DFT results

As measured, FeAsS (P21/c) has a band gap of 0.78 eV. At the HSE level, FeAsS (P21/c) shows a calculated minimum direct band gap of 1.631 eV.

According to MACE-MPA-0 (machine-learned potential), intermetallic Zr6Ti4CuAg (I4/mmm, no. 139) has a transverse wave speed c_T in a polycrystalline solid of 2.189 km/s and a Debye temperature from elastic constants of 271.3 K.

At the DD-r2SCANH level, ordered Mg0.8Zn0.2O (I4/mmm, no. 139) (at a pressure of 6 GPa) shows a calculated band gap of 6.50 eV.

According to LDA, VMnSi2 (vanadium manganese silicide) (F-43m, no. 216) has a net spin moment of 0.18 Bohr magnetons per atom.

At the GGA-PBEsol level, intermetallic TaRh7 (Fm-3m, no. 225) shows a lowest optical phonon frequency at Γ (imaginary shown as negative) of 102.2 cm-1, an EPC constant λ of 0.494 and a mean free path l_e of conduction electrons at 300 K of 6.097 nm.

At the MS-PBEl level, intermetallic Nb4Ti3Mo2 (P-3m1, no. 164) shows a density of states within about 0.2 eV of the Fermi energy of 1.385 states/eV per atom.

According to GGA-PBEsol, Sc2SiGeO7 (Cm, no. 8) (under biaxial strain of -0.75% in the (001) plane) has a static k value of 11.6.

At the PBEsol+DMFT level, Ni8Sn (I4/mmm) shows a largest long-lived d-shell local moment in the paramagnetic state of 0.242 μ_B, a largest equal-time local magnetic moment of any d shell of 1.024 μ_B and a quasiparticle mass enhancement factor m*/m_b of 2.001.